Computed values

Within HSE06, the (110) rock-salt ZnO surface (#225) (d_slab = 12.1 Å) is found to have a theoretical energy gap of 1.63 eV. Experiment gives bulk ZnO (P63mc) a band gap of 3.3 eV (298 K).